Cd4ZnS5 (cadmium zinc sulfide) (space group #119)
functional: r2SCAN+rVV10
bulk modulus: 66 GPa